| Compound | System | Method | Remark | Result |
|---|---|---|---|---|
| adsorbate-free Pt(111) | one impact of a neutral 4 eV Xe atom, approach at 45° from perpendicular, extrapolated incoming path passing two first-layer Pt atoms at 1.09 and 1.00 Å, target temperature 0 K, depth increasing inward from the highest host atom | r2SCAN molecular dynamics | one trajectory, not a mean | kinetic energy of the slab (at 1.3 fs) 0.00 eV; kinetic energy of the slab (at 27.2 fs) 0.00 eV; kinetic energy of the slab (at 53.7 fs) 0.00 eV; kinetic energy of the slab (at 80.2 fs) 0.00 eV; kinetic energy of the slab (at 107.4 fs) 0.01 eV; kinetic energy of the slab (at 136.6 fs) 0.13 eV |
| adsorbate-free W(100) | one impact of a neutral 8 eV He atom, normal incidence, impact parameters 1.18 Å to top-layer W and 1.37 Å to W at depth 1.5 Å, slab at 0 K, depth measured from the topmost host atom, positive inward | r2SCAN molecular dynamics | one trajectory, not a mean | kinetic energy of the slab (at 23.8 fs) 0.21 eV; kinetic energy of the slab (at 25.9 fs) 0.30 eV; kinetic energy of the slab (at 37.1 fs) 0.83 eV; kinetic energy of the slab (at 45.8 fs) 0.84 eV; kinetic energy of the slab (at 53.2 fs) 0.70 eV; kinetic energy of the slab (at 60.3 fs) 0.54 eV |